| Crystal | Symmetry | Functional | B_0 [GPa] |
|---|---|---|---|
| CsZnP | P-6m2 | DFT-HSE06 | 36 |